DFT results

compound & case & theory & remark & Bader atomic charge q(O) in the electronic ground state [e] & QTAIM charge of O in the presence of the core hole, including the hole's charge [e] \\
\hline
hydroxylated monoclinic HfO2(-111), with 2.3 terminal OH and 2.3 bridging OH per nm² & surface O atom (bonded to 2 Hf, and to Zr of the adsorbate; 0.6 Å below the adsorbate-free surface's top heavy atom) beside the adsorbed product of the step O-H* + O-Zr(OH)3* → (O)2Zr(OH)2* + H2O (earlier: ZrCl4 binds at O-H and loses Cl as HCl, then H2O replaces the grafted group's Cl with OH, releasing HCl (three times)), coverage 0.76 per nm² & r2SCAN on r2SCAN+rVV10 geometries & the product may have lower forms & -1.28 & -0.78 \\
(001)-oriented monoclinic ZrO$_{2}$ after surface hydroxylation (7.5 × 10¹⁴ OH/cm² in bridging sites) & surface O atom (bonded to H and 2 Zr, and to Ta of the adsorbate; 0.1 Å above the adsorbate-free surface's top heavy atom) beside the adsorbed product of the step O-H* + Ta(NtBu)(NEt2)3 → O-Ta(NtBu)(NEt2)2* + HNEt2, coverage = 0.93/nm2 & r2SCAN on r2SCAN+rVV10 geometries & the product may have lower forms & -1.34 & -0.85 \\